DFT results

formula  symmetry  system  theory  electronic DOS in a window of about ±0.2 eV centered on the Fermi energy [states/eV per atom]
Ca3YPt4  I4/mmm  +1.5% strain along the [001] axis, no transverse cell relaxation  AM05  0.312